compound	space group	case	method	remark	surface formation energy [J/m2]
Al3PAs2	P3m1	(11-20) surface, 6.0 Å film	PBE+D3	doubtful: it includes the strain energy of another functional's geometry	0.98
HfTiN2	C2/m	(010) surface, 4.6 Å film	DFT-r2SCAN	doubtful: it includes the strain energy of another functional's geometry	3.08
Ga5PAs2Sb2	Imm2	(100) surface, 8.3 Å film	BLYP	doubtful: it includes the strain energy of another functional's geometry	0.37
SiSe₂ (silicon diselenide)	I4̄2d	(110) facet, 6.0 Å thick layer	DFT-r2SCAN	doubtful: it includes the strain energy of another functional's geometry	0.53